{"formula": "amorphous Zn76Hf24 oxide", "xc": "r2SCAN meta-GGA", "remark": "a learned potential made the glass", "static dielectric constant ε_0": 14.4}
{"formula": "amorphous HfZrLaOx (Hf:Zr:La = 62:31:7)", "xc": "r2SCAN meta-GGA", "remark": "a learned potential made the glass", "static dielectric constant ε_0": 21.9}
{"formula": "amorphous Sb24Se50S26", "xc": "r2SCAN meta-GGA", "remark": "a learned potential made the glass", "static dielectric constant ε_0": 18.1}
{"formula": "amorphous Si-Al-O-N (cation ratio Si:Al = 89:11, N/(N+O) = 0.51)", "xc": "r2SCAN meta-GGA", "remark": "a learned potential made the glass", "static dielectric constant ε_0": 6.87}
{"formula": "amorphous ZnSnGaOx (Zn:Sn:Ga = 41:32:27)", "xc": "r2SCAN+rVV10", "remark": "a learned potential made the glass", "mass per unit volume [g/cm^3]": 5.879, "E [GPa]": 113, "mean coordination of the cations": 4.89, "mean bond length [Å]": 1.997, "formation energy [eV/atom]": -1.76}
{"formula": "amorphous Ga–As–Te (24 at.% Ga, 26 at.% As and 50 at.% Te)", "xc": "r2SCAN+rVV10", "remark": "a learned potential made the glass", "mass per unit volume [g/cm^3]": 5.247, "E [GPa]": 26.5, "average coordination number": 2.99, "mean bond length [Å]": 2.619, "formation energy [eV/atom]": -0.117}
{"formula": "amorphous Si-Al-O-N (cation ratio Si:Al = 84:16, N/(N+O) = 0.59)", "xc": "r2SCAN+rVV10", "remark": "a learned potential made the glass", "mass per unit volume [g/cm^3]": 2.918, "E [GPa]": 197, "mean coordination of the cations": 4.03, "mean bond length [Å]": 1.727, "formation energy [eV/atom]": -1.80}
{"formula": "amorphous Hf-Zr-Si-O-N (cation ratio Hf:Zr:Si = 48:35:17, N/(N+O) = 0.47)", "xc": "r2SCAN+rVV10", "remark": "a learned potential made the glass", "mass per unit volume [g/cm^3]": 7.433, "E [GPa]": 155, "mean coordination of the cations": 5.70, "mean bond length [Å]": 2.098, "formation energy [eV/atom]": -2.60}
{"formula": "amorphous Si-Ta-Y-O-N (cation ratio Si:Ta:Y = 49:45:6, N/(N+O) = 0.06)", "xc": "HSE06 hybrid DFT", "remark": "a learned potential made the glass", "computed E_gap (incl. tail states) [eV]": 4.44}
{"formula": "amorphous Zn/Sn-doped In2O3 (13 cation % Zn and 9 cation % Sn)", "xc": "r2SCAN with HSE06's shift", "remark": "a learned potential made the glass", "refractive index at 633 nm": 2.153}
{"formula": "amorphous HfSrOx (Hf:Sr = 69:31)", "xc": "r2SCAN+rVV10", "remark": "a learned potential made the glass", "mass per unit volume [g/cm^3]": 7.640, "E [GPa]": 105, "mean coordination of the cations": 6.29, "mean bond length [Å]": 2.255, "formation energy [eV/atom]": -3.63}
{"formula": "amorphous Ga–Sb–Se (13 at.% Ga, 28 at.% Sb and 59 at.% Se)", "xc": "r2SCAN with HSE06's shift", "remark": "a learned potential made the glass", "refractive index at 1550 nm": 3.069}
{"formula": "amorphous As–Sb–Se (15 at.% As, 25 at.% Sb and 60 at.% Se)", "xc": "a learned potential", "density (d) [g/cm^3]": 4.828, "number density of atoms [atoms/nm³]": 32.65, "average coordination number": 2.536}
{"formula": "amorphous Ge–As–Te–Se (31 at.% Ge, 27 at.% As, 28.1 at.% Te and 13.9 at.% Se)", "xc": "a learned potential", "density (d) [g/cm^3]": 4.945, "number density of atoms [atoms/nm³]": 33.24, "average coordination number": 2.944}
{"formula": "amorphous Al-Si-Ba-O-N (cation ratio Al:Si:Ba = 58:35:7, N/(N+O) = 0.4)", "xc": "r2SCAN meta-GGA", "remark": "a learned potential made the glass", "static dielectric constant ε_0": 8.86}
{"formula": "amorphous In–Sb–Te–Se (13 at.% In, 17 at.% Sb, 31 at.% Te and 39 at.% Se)", "xc": "r2SCAN+rVV10", "remark": "a learned potential made the glass", "mass per unit volume [g/cm^3]": 5.467, "E [GPa]": 21.8, "mean bond length [Å]": 2.744, "formation energy [eV/atom]": -0.196}